Computed values

With DFT-PBEsol, we obtain for Hf7W6O30 (hafnium tungsten oxide) in P3, no. 143 a volume of 13.7 Å³/atom.